Calculated properties

## GaRh2Sc4 (R-3m, No. 166)
hybrid DFT (HSE06) results
density of states within about 0.2 eV of the Fermi level: 0.402 states/eV per atom